DFT results

V2InN (P63/mmc) / GGA-PBEsol / net spin moment: 0.00 Bohr magnetons per atom
YTi₄N₆ (Cmcm) / r²SCAN / net spin moment: 0.00 Bohr magnetons per atom